Simulation summary

- Y₅Zn₄Al [P4/mmm]: DFT (r2SCAN) D(E_F) 0.78 per eV per atom
- LaRhAgSn2 [P4/nmm]: DFT (r2SCAN) D(E_F) 0.46 per eV per atom
- Hf₂Ag [I4/mmm]: DFT (r2SCAN) D(E_F) 0.37 per eV per atom
- Sc₄SiTe₂Se [P2/m]: DFT (r2SCAN) D(E_F) 0.47 per eV per atom
- Na2Hf2ZrS6 [C2/m]: DFT (r2SCAN) D(E_F) 0.34 per eV per atom
- Mg₂ZnIn [Pmmm]: DFT (r2SCAN) D(E_F) 0.34 per eV per atom
- Y₃Zr [P6̄m2]: DFT (r2SCAN) D(E_F) 0.77 per eV per atom
- Ni₂FeAl [I4/mmm]: DFT (r2SCAN) D(E_F) 1.02 per eV per atom